[DFT (LDA)] PtMo2S3Se3 (P3m1): D(E) averaged from about 0.2 eV below to about 0.2 eV above E_F = 0.280 states/eV per atom
[DFT (PBEsol)] Sr3Ga2SnSi (No. 44): D(E) averaged from about 0.2 eV below to about 0.2 eV above E_F = 0.310 states/eV per atom, modulus of rigidity (Hill average) = 30.72 GPa, VRH Young's modulus = 74.51 GPa, ν_H = 0.213, longitudinal wave speed c_L in a polycrystal = 4.257 km s⁻¹, polycrystalline shear wave velocity = 2.571 km s⁻¹
[r²SCAN+D3(BJ)] SrZnAgSn2 (No. 119), cell parameters taken from SrMgAgSn2: D(E) averaged from about 0.2 eV below to about 0.2 eV above E_F = 0.218 states/eV per atom
[vdW-DF3-opt1] Ta2HfMoP4 (No. 156): D(E) averaged from about 0.2 eV below to about 0.2 eV above E_F = 0.274 states/eV per atom
[DFT (r2SCAN)] WVSi2 (No. 99): D(E) averaged from about 0.2 eV below to about 0.2 eV above E_F = 0.458 states/eV per atom, average Fermi velocity = 3.832 10⁵ m/s, free-carrier plasma energy averaged over all directions = 3.973 eV, basal-plane Drude plasma energy ħω_p = 4.637 eV, unscreened plasma frequency along c = 2.086 eV, ρ × λ (directional average) = 15.56 10⁻¹⁶ Ω m²
[r²SCAN+SOC] Zr2MoAu (No. 123), [100], [001] shear strain component = +0.75%: D(E) averaged from about 0.2 eV below to about 0.2 eV above E_F = 0.753 states/eV per atom, average Fermi velocity = 3.864 10⁵ m/s, ΔE vs. the undeformed cell = 0.064 meV per atom, τ = 0.180 GPa
[DFT (PBEsol)] alpha-Sn (No. 227), +0.8% strain applied along the [001] axis: D(E) averaged from about 0.2 eV below to about 0.2 eV above E_F = 0.070 states/eV per atom, ΔE vs. the undeformed cell = 0.187 meV per atom, uniaxial stress (tension positive) = 0.309 GPa
[PBEsol+SOC] FePt5 (No. 65): D(E) averaged from about 0.2 eV below to about 0.2 eV above E_F = 1.036 states/eV per atom, largest local magnetic moment (spin contribution) = 3.195 μ_B, largest absolute orbital contribution to an atom's magnetic moment = 0.053 μ_B